Computed values

At the r2SCAN level, a neutral Pt vacancy in Fe4Co3PtNi2 in Amm2 (50-atom cell, from the pure elements) (remark: doubtful: it includes the strain energy of another functional's geometry) shows an E_form of 1.8 eV.
At the PBEsol level, a neutral Zn vacancy (5-fold site) in Ba2MgZn3Al4 in P-4m2 (30-atom cell, from the pure elements) shows an E_form of 1.4 eV.
At the r²SCAN+rVV10 level, a neutral vacant copper site (VCu) in Li2Cu2TiS4 in I-42m (36-atom simulation cell, with respect to the elemental phases) shows an E_form of 1.4 eV.
At the PET-MAD-S 1.6 (machine-learned potential) level, a neutral Nb vacancy (site 1 of 2) in Nb2WMoSi8 in Cmm2 (36-atom cell, from the pure elements) shows an E_form of 4.3 eV.
At the MACE-MPA-0+D3(BJ) (machine-learned potential) level, a neutral Se vacancy (site 2 of 5) in Hf3Ti2Se10 in P-3m1 (45-atom cell, from the pure elements) shows an E_form of 2.1 eV.
According to LDA, a neutral vacant palladium site (VPd) (site 2 of 2) in Pd3AuTe8 in C2/m (36-atom simulation cell, with respect to the elemental phases) (remark: doubtful: it includes the strain energy of another functional's geometry) has an E_form of 1.7 eV.
According to vdW-DF2, a neutral vacant selenium site (VSe) in NaInSeTe in Cc (32-atom simulation cell, with respect to the elemental phases) (remark: doubtful: it includes the strain energy of another functional's geometry) has an E_form of 1.2 eV.
At the BEEF-vdW level, a neutral rhodium antisite on the germanium site (RhGe) (4-fold site) in La2Rh4ZnGe3 in P-4m2 (30-atom simulation cell, with respect to the elemental phases) (remark: doubtful: it includes the strain energy of another functional's geometry) shows an E_form of 0.9 eV.
According to r2SCAN, a neutral vacant niobium site (VNb) (site 4 of 4) in TiNb15 in Pm-3m (32-atom simulation cell, Nb-rich chemical potentials) has an E_form of 2.6 eV.
According to MACE-MPA-0+D3(BJ) (machine-learned potential), a neutral O interstitial in Ge3SiO8 in C2 (24-atom cell, from the pure elements) has an E_form of 1.7 eV.
At the MACE-MPA-0 (machine-learned potential) level, a neutral vacant gallium site (VGa) (site 2 of 2) in InGaSb2 in C222 (36-atom simulation cell, with respect to the elemental phases) shows an E_form of 0.5 eV.
According to PBEsol, a neutral vacant lutetium site (VLu) in LuB2C in Pbam (32-atom simulation cell, with respect to the elemental phases) has an E_form of 4.4 eV.
At the PBEsol level, a neutral tantalum antisite on the niobium site (TaNb) (site 1 of 2) in TiTa3Nb2C3 in P3m1 (36-atom simulation cell, with respect to the elemental phases) shows an E_form of -0.2 eV.
At the r2SCAN level, a neutral vacant selenium site (VSe) (3-fold site) in K2Li2HfSe4 in C2/m (27-atom simulation cell, with respect to the elemental phases) shows an E_form of 4.2 eV.
At the HSE06 level, a neutral lanthanum antisite on the gold site (LaAu) (4-fold site) in La2RhAu3Zn4 in P-4m2 (30-atom simulation cell, with respect to the elemental phases) (remark: doubtful: it includes the strain energy of another functional's geometry) shows an E_form of 1.4 eV.
According to r2SCAN, a neutral Zn-on-In antisite in Mg5Zn2In in Fmmm (32-atom cell, from the pure elements) has an E_form of 0.2 eV.